DFT results

Compound  Symmetry  Theory  Lattice constant a [Å]  Lattice constant b [Å]  Lattice constant c [Å]  Density [g/cm³]  Mean distance to the nearest neighbour [Å]  Shortest distance between two atoms [Å]
CaLa$_3$Pt$_2$  Pmc2$_1$  GGA-PBEsol  4.918  9.019  7.392  8.579  2.930  2.898